Calculated properties

Crystal & Symmetry & System & Functional & Lattice parameter a [Å] & c [Å] & Average distance from the impurity site to the 4 nearest atoms [Å] & Relative change in volume per atom [%] \\
\hline
ZrO$_2$ & P4$_2$/nmc & Sc$_\text{Zr}$ defect, 1 out of 8 & PBE & 3.639 & 5.228 & 2.100 & -0.111 \\